First-principles data

Calculations on Al2 La2 Sn3 [C2/m] with DFT-r2SCAN yield a magnetization M of 0.00 μ_B/atom. With r2SCAN, intrinsic part, bands filled at 300 K, we obtain for Ge1 Hf3 N1 [Cmcm] a spin-Hall conductivity (SHC) at the r²SCAN level of -590 ħ/e S/cm and a SHC for spin along the spin-current direction (r2SCAN) of 103 ħ/e S/cm.